{"compound": "low-density a-InGaZnO4 model with ρ = 4.75 g·cm⁻³", "system": "O atom (neighbours Ga at 1.89 Å (which has 4 O), In at 2.10 Å (4 O), In at 2.14 Å (3 O); 2.63 Å from the defect) at an O vacancy holding one H (charge 0; as H on metal; the missing O was bonded to 2 In and 1 Ga; nearest metals Ga at 1.6 Å, In at 2.3 Å, In at 3.2 Å, Ga at 3.3 Å and In at 3.6 Å)", "method": "HSE06 on r2SCAN geometries", "remark": "a learned potential made the glass; this form is never the stable one in HSE06", "site-projected s spin magnetisation (PAW sphere) [electrons]": 0.013, "p component of the local spin magnetization in the PAW sphere [electrons]": 0.058}